First-principles data

Calculations on BaCu<sub>2</sub>O<sub>2</sub> in I4<sub>1</sub>/amd (+2.25% shear strain between [001] and [100]) with HSE06 hybrid DFT yield a calculated energy band gap of 2.6 eV.
Calculations on NaGaAs in C2/m (-3% biaxial strain in the (001) plane, other dimensions held) with HSE06 hybrid DFT yield a calculated energy band gap of 1.0 eV.